Calculated properties

Crystal & Symmetry & Case & Method & Remark & Result \\
\hline
gas-phase dissociation BH(NEtMe)⁺ → B(NEtMe)⁺ + H & - & - & ωB97M-V//ωB97X-D3(BJ) & not checked against measurements & ΔE$_{diss}$(0 K) 4.89 eV \\
capture of a free electron by vapor-phase CH$_{3}$CHF$_{2}$ with dissociation to CHF$_{2}$⁻ + CH$_{3}$ & - & parent molecule: 1,1-difluoroethane & B2GP-PLYP-D3(BJ)//ωB97X-D3(BJ) & not checked against measurements & thermochemical threshold E$_{th}$(0 K) 3.41 eV \\
reaction HI* + O* → OH* + I* on Ru/Si-terminated CsCl-type RuSi(110) & - & - & harmonic transition-state theory on RPBE//rev-vdW-DF2 & no saddle was found on the path & log10 of the forward rate constant in site⁻¹ s⁻¹ at 200 °C and unit coverages 13.0; log10 of the forward rate constant in site⁻¹ s⁻¹ at 300 °C and unit coverages 13.1; log10 of the forward rate constant in site⁻¹ s⁻¹ at 400 °C and unit coverages 13.1; log10 of the reverse rate coefficient in s⁻¹ per surface site at 300 °C, for unit coverages of the reacting species 0.8 \\
a shorted capacitor of polar (Pca21) Hf0.5Zr0.5O2 (001) between Mo(110) electrodes & - & 8 cation planes thick, ordered alloy, at -2% biaxial strain, bcc Mo strained to fit the film, abrupt single-domain model, polarization counted from cubic fluorite, planes counted from the interface that the polarization points away from & r2SCAN+rVV10 & not checked against measurements & electronic density of states D(E$_{F}$) in cation layer 1 0.085 per eV per cation; electronic density of states D(E$_{F}$) in cation layer 2 0.0046 per eV per cation; electronic density of states D(E$_{F}$) in cation layer 3 0.00023 per eV per cation; electronic density of states D(E$_{F}$) in cation layer 4 1.7e-05 per eV per cation; electronic density of states D(E$_{F}$) in cation layer 5 4e-05 per eV per cation; electronic density of states D(E$_{F}$) in cation layer 6 0.00056 per eV per cation \\
gas-phase dissociative ionization e⁻ + Mo(O)EtCl → Mo(O)Et + Cl⁺ + 2 e⁻ & - & - & ωB97M-V//ωB97X-D3(BJ) & not checked against measurements; a ground state's spin is unsure & thermochemical threshold E$_{th}$(0 K) 17.68 eV \\
InGaZnO$_{4}$ quenched into the amorphous state at 270 K ps⁻¹ & - & O atom (bonded to 2 Ga and 1 Zn at 1.83 to 2.00 Å), quenched sample no. 1, free of defects & DFT (r2SCAN) & such values missed their lab check; a learned potential made the glass; the sign means little, as η is near 1 & ¹⁷O NMR quadrupolar coupling parameter C_Q -5.63 MHz; quadrupole asymmetry parameter η 0.92 \\
InGaZnO$_{4}$ (space group R3m) doped with 3.1×10²¹ cm⁻³ Hf on 25% of the Zn sites & - & periodically doped crystal, Ga and Zn segregated by layer, neutral dopants, cell held at the pristine r2SCAN size and shape, no spin-orbit interaction & TASK on r2SCAN geometries & not checked against measurements; the valence band edge is ill-defined & energy shift upon doping of the lowest component of the split valence band maximum -2.490 eV; spectral weight carried by the lowest component of the split valence band maximum 9 %; dopant-induced energy shift of the second-lowest-lying state split from the valence-band edge -1.243 eV; spectral weight w of the second-lowest-lying state split from the VB edge 16 %; shift on doping of the third-lowest level into which the valence band edge splits -1.167 eV; spectral weight of the third-lowest level into which the valence band edge splits 10 % \\
wurtzite GaN with 25% Sc on the cation sublattice & - & zero external stress, random alloy modelled by one Ga$_{36}$Sc$_{12}$N$_{48}$ SQS & r2SCAN+rVV10 & not checked against measurements & κ$_{⊥}$ (static, perpendicular to c, fixed strain) 10.39; clamped static relative permittivity along the c axis 12.50 \\
CH$_{3}$C(C)CH$_{2}$ adsorbate on Al$_{3}$Ti(110), Al-terminated & - & - & r2SCAN+rVV10//rev-vdW-DF2 & the same calculation in rev-vdW-DF2 missed its lab check & formation energy w.r.t. CH$_{4}$(g) + H$_{2}$(g) 4.34 eV \\
NiSi grain boundary (MnP structure type, asymmetric, 80°, planes (1 0 1)/(1 -1 0)) & - & - & DFT (r2SCAN) & - & V$_{xs}$/A 0.14 Å; d$_{min}$(Si-Si) 2.34 Å; shortest Si–Ni interatomic distance 2.19 Å; d$_{min}$(Ni-Ni) 2.43 Å \\
wurtzite ZnO & P63mc & In on Zn's site next to a vacancy of Zn, charge +1, spin 1, about Cs symmetry, nucleus: O with 4 Zn at 1.95 to 1.98 Å, 3.01 Å from the atom with the most spin, mean of 2 alike & hybrid DFT (HSE06) & - & smallest-magnitude principal value of the ¹⁷O hyperfine tensor 0.84 MHz; intermediate-magnitude principal value of the ¹⁷O hyperfine tensor 0.88 MHz; largest-magnitude principal value of the ¹⁷O hyperfine tensor -8.38 MHz; core contribution to the ¹⁷O Fermi contact term 2.56 MHz \\
a-InGaZnO (In:Ga:Zn = 4:1:1) & - & O atom (neighbours In at 2.11 Å (which has 5 O), In at 2.12 Å (5 O), In at 2.13 Å (6 O), Zn at 2.15 Å (4 O); 2.58 Å from the defect) at an O vacancy holding one H (charge +1; as H on metal; the missing O was bonded to 3 In and 1 Zn; nearest metals Zn at 1.9 Å, In at 2.1 Å, In at 2.2 Å, In at 2.4 Å and In at 3.6 Å) & HSE06 ΔSCF on r2SCAN geometries & not checked against measurements; a learned potential made the glass; without the cell's charged background, about 0.2 eV higher per unit of positive charge & E$_{B}$(O 1s) − ⟨E$_{B}$(O 1s, defect-free film)⟩ 0.45 eV \\
amorphous In-Zn-O with In:Zn = 1:5 & - & O atom (bonded to 1 In and 3 Zn; 3.43 Å from the defect) at interstitial H (charge -1; as H on metal; nearest metals Zn at 1.6 Å, Zn at 1.7 Å, Zn at 2.7 Å, Zn at 2.8 Å and In at 2.8 Å) & DFT (r2SCAN) & not checked against measurements; a learned potential made the glass; usually not the lowest form at this charge; without the cell's charged background, about 0.2 eV higher per unit of positive charge; with the core hole its sign may differ & initial-state O 1s core-level binding energy shift relative to the O average in the defect-free film 0.51 eV; defect-induced initial-state shift in the O 1s binding energy of the same atom -0.04 eV \\
pristine molybdenum (110) substrate & - & adsorbed product of the step OMe* → H2C=O* + H* (earlier: OMe is adsorbed alone), at a coverage of 0.89/nm² & r2SCAN on r2SCAN+rVV10 geometries & the product may have lower forms & work function of the adsorbate-covered surface 4.45 eV \\
V_O–H complex near the a-Al$_{2}$O$_{3}$/a-InGaZnO$_{4}$ interface & - & distance from interface 1 into the amorphous InGaZnO$_{4}$: 0.2 Å & HISS & one site in one model; the glass itself may hold the carrier; the passivant doesn't stay bonded at the defect; its depth differs with its charge; the same calculation in HSE06 missed its lab check & E$_{t}$ − E$_{v}$ (+3/+1), a-InGaZnO$_{4}$ 3.17 eV \\
alpha-aluminum(III) oxide & - & Os-for-Al substitution, total magnetic moment 1 μB for q = -2 and 0 μB for q = -3 & DD-r2SCAN & one charge is never the lowest (negative U) & (−3/−2) triple acceptor level above the valence band 8.46 eV; (−3/−2) triple acceptor level below the conduction band 1.69 eV \\
(110) RuAl with 1.0 Cl nm⁻² on its terrace & - & etch step *AlCl + *Cl → AlCl2(g) (the Al is an adatom, and takes Cl from the terrace), A = 1.00 nm² per surface cell & RPBE//r2SCAN+rVV10 & not checked against measurements; a higher saddle may lie on the way; its electronic state is in doubt; r2SCAN+rVV10's magnetism here may be an artefact & activation energy E$_{a}$ 0.59 eV; E$_{a}$,rev (from the adsorbed products) 0.47 eV \\
fluorinated m-ZrO$_{2}$(-111), F areal density 18.0 × 10¹⁴ cm⁻² & - & etch step *ZrF5 + *O + HF(g) + H2O(g) → *ZrF5-F + *O-H + H2O(g) (HF splitting its H-F bond over ZrF5 and O, with H2O as the proton's relay), A = 1.33 nm² per surface cell & RPBE//r2SCAN+rVV10 & not checked against measurements; a barrierless path may exist; a higher saddle may lie on the way; other bonds change too; the saddle covers only a later part of the step; the saddle may be that of another motion; the surface is metastable, as it has a lower form & reaction barrier with respect to the path's starting point 1.50 eV; energy of the TS referenced to the separated reactants 0.68 eV; overall barrier including desorption (largest rise from any state to a later one) 1.68 eV \\
isolated neutral N–Xe atom pair & - & lowest-energy state found, zero impact parameter, as a function of c.m. collision energy & scalar-relativistic PBE0 & not checked against measurements & distance of closest approach at 1 eV 2.309 Å; distance of closest approach at 3 eV 1.737 Å; distance of closest approach at 10 eV 1.427 Å; distance of closest approach at 30 eV 1.192 Å; distance of closest approach at 100 eV 0.933 Å; distance of closest approach at 300 eV 0.682 Å \\
wurtzite-structure AlN containing 8.33 at.% calcium and 8.33 at.% silicon relative to total cations & - & (0001)-oriented film at +2% biaxial strain, single Al$_{40}$Ca$_{4}$Si$_{4}$N$_{48}$ special quasirandom structure, monodomain & r2SCAN+rVV10 & not checked against measurements & second-order elastic constant C11 323 GPa; second-order elastic constant C12 108 GPa; second-order elastic constant C13 108 GPa; second-order elastic constant C33 285 GPa; second-order elastic constant C44 113 GPa \\
one O2 molecule on free-standing graphene with a six-atom hole (one ring) whose 6 rim atoms are replaced by N & - & in its physisorption well & r2SCAN+rVV10 & - & maximum displacement d$_{max}$ of any atom in the sheet 0.02 Å; net spin magnetic moment μ$_{s}$ 2 μB \\
the gas-phase reaction [In(SiH3)3]2 → 2 In(SiH3)3 & - & - & a collision-limit estimate on ωB97M-V//PBE0-D3(BJ) & not checked against measurements; at the collision or kT/h limit & common logarithm of an upper bound on the high-pressure-limit rate constant in s⁻¹ at 400 °C 13.1 \\
O_N in the TiN(111)–m-HfO$_{2}$(001)–TiN(111) capacitor stack & - & 3.5 Å deep in the electrode from interface 1, site with 6 Ti nearest neighbours, areal density 6.3×10¹³ cm⁻² & DFT-PBEsol & one site in one model & oxygen Bader charge -1.39 e \\
amorphous AlN & - & one Ne atom, at one cell's bottleneck, in a ring of 4 Al and 4 N atoms, centred 1.85 Å from the nearest atom of the undisturbed glass, closest contact Ne to Al 1.99 Å & rev-vdW-DF2 on r2SCAN+rVV10 geometries & not checked against measurements; a learned potential made the glass; bonds of the glass change; counted from a lower form of the glass & migration barrier from the lowest-energy site to the highest saddle point on the most favorable path through the glass 2.83 eV \\
reaction CCHC* → CHC* + C* on Ru(0001) precovered with 3.9 CN per nm² & - & lateral cell area: 1.02 nm² & harmonic transition-state theory on r2SCAN+rVV10//rev-vdW-DF2 & the same calculation in rev-vdW-DF2 missed its lab check on clean surfaces' barriers; the layer rearranges into a higher form than its reference, and a lower one may exist & log₁₀ of the forward rate constant k$_{f}$ (s⁻¹) at 200 °C 2.2; log₁₀ of the forward rate constant k$_{f}$ (s⁻¹) at 300 °C 4.2; log₁₀ of the forward rate constant k$_{f}$ (s⁻¹) at 400 °C 5.6 \\
(100) HfF$_{4}$ & - & reaction Hf* + 4 F* + 3 CH3OH(g) → Hf vacancy + HfF(OCH3)3(g) + 3 HF(g) at a top Hf atom (originally bonded to 6 F), A = 1.52 nm² per surface cell & rev-vdW-DF2//r2SCAN+rVV10 & r2SCAN+rVV10 missed its lab check on which materials etch & overall ΔE per removed atom 3.93 eV \\
reaction Mo(CH3C(CH2)(CH3)N)((CH3)3CN)(N(CH3)2)2* → Mo((CH3)3CN)(N(CH3)2)2* + CH3C(CH2)(CH3)N* on Si-terminated tetragonal MoSi2(112) & - & - & harmonic transition-state theory on rev-vdW-DF2 & this method missed its lab check on barriers; the surface itself rearranges; the barrier may be far too high, as the path may not begin at the reactant's lowest pose & log10 of the reverse rate coefficient in s⁻¹ per surface site at 300 °C, for unit coverages of the reacting species -16.5 \\
perovskite SrTiO$_{3}$ with 1 Ti replaced by Zr in a supercell of 4 formula units & - & (110) epilayer with -2% strain along both in-plane directions, space group P1, referred to pseudocubic axes a ≤ b, monodomain, constant strain, 0 K & DFT-PBEsol & the same calculation in r2SCAN+rVV10 missed its lab check; for one orientation of the dopants; the cell is polar, so this may be a frozen ferroelectric's response; omits the quantum motion that keeps real SrTiO3 non-polar & out-of-plane ε$_{r}$ between E = −1 and +1 MV/cm 75.1; polarisation response to a 1 MV/cm field normal to the film, in the less polarisable sense 5.32 μC/cm²; electrostatic energy density stored at 1 MV/cm in the dielectrically stiffer direction along the film normal 2.59 J/cm³ \\
amorphous In-Ga-O with In:Ga = 1:2 & - & O atom (bonded to 1 In and 3 Ga; 2.71 Å from the defect) at an O vacancy holding one H (charge +1; as H on metal; the missing O was bonded to 1 In and 3 Ga; nearest metals Ga at 2.1 Å, Ga at 2.1 Å, In at 2.2 Å, Ga at 2.4 Å and Ga at 3.2 Å) & DFT (r2SCAN) & not checked against measurements; a learned potential made the glass; without the cell's charged background, about 0.2 eV higher per unit of positive charge; with the core hole its sign may differ & initial-state O 1s core-level binding energy shift relative to the O average in the defect-free film 0.09 eV; defect-induced initial-state shift in the O 1s binding energy of the same atom 0.17 eV \\
Al–amidinate bond cleavage in Al(N(CH$_{3}$)$_{2}$)(Me-amd)* yielding Al(N(CH$_{3}$)$_{2}$)* + Me-amd* on NiAl(110) with Al/Ni termination & - & Me-amd: N,N'-dimethylacetamidinate & harmonic transition-state theory on RPBE//rev-vdW-DF2 & the saddle has no imaginary mode on a rigid slab; DFT didn't follow the whole path & log₁₀ of the forward rate constant k$_{f}$ (s⁻¹) at 200 °C -1.9; log₁₀ of the forward rate constant k$_{f}$ (s⁻¹) at 300 °C 0.4; log₁₀ of the forward rate constant k$_{f}$ (s⁻¹) at 400 °C 2.1; log10 of the reverse rate coefficient in s⁻¹ per surface site at 300 °C, for unit coverages of the reacting species 7.0 \\
dissociation of adsorbed Si$_{2}$Cl$_{6}$ into SiCl$_{2}$SiCl$_{3}$* and Cl* on Si-terminated TaSi$_{2}$(10-12) & - & - & rev-vdW-DF2 & not checked against measurements & reaction energy with each species adsorbed separately -1.25 eV \\
rock-salt tin monoarsenide & - & - & r2SCAN + Boltzmann transport & this method missed its lab check; the phonons aren't converged & electron mean free path at 295 K, ρλ/ρ$_{ph}$ 10.2 nm; λ$_{e}$ (current-weighted, T = 295 K) 10.4 nm \\